formula & space group & functional & states at Fermi level with spin-orbit coupling [per eV per atom] \\
\hline
Ca$_3$Bi$_4$ & No. 63 & r²SCAN+rVV10 & 0.42 \\